DFT results

DD-PBE0 gives a substitutional nitrogen impurity (N_O) in amorphous In-Ga-Zn-O of composition In:Ga:Zn = 2:1:1 (at an O site originally bonded to Zn at 1.92 Å, Zn at 2.02 Å, In at 2.09 Å, In at 2.15 Å, Fermi level at the conduction band minimum, against ½N2 and ½O2) (remark: a learned potential made the glass; not checked against measurements, and a related check on crystals missed; a single hole may be bound too weakly; one site in one model) a formation energy of the defect in the 0 charge state of 4.86 eV.